Calculations on the band of the bend of OH bonded to Si (mixed with the Si-O stretch of OH bonded to Si; the lower in wavenumber of 2 such; one mode per cell) at the reacting site after the step O-H* + SiMe3(OMe) → O-SiMe2(OMe)* + CH4 on α-cristobalite SiO2(101) with 4.9 single silanols per nm² (1.6 nm² cell) with PBEsol (remark: not checked against measurements; the product may have lower forms) yield an infrared band strength per cell for out-of-plane polarisation of 47 km/mol.